DFT results

formula & space group & method & result \\
\hline
BaCo2Sn4O11 & C2/c, monoclinic & r2SCAN+U & ΔEf -1.97 eV per atom \\
CaV4O10 & Pmm2, orthorhombic & r2SCAN+U & Vzz(Ca) -3.16 ×10²¹ V/m²; (Vxx − Vyy)/Vzz at the Ca site 0.04; Ca quadrupolar coupling magnitude 3.12 MHz; position of the highest-frequency peak in the calcium NQR spectrum 0.668 MHz \\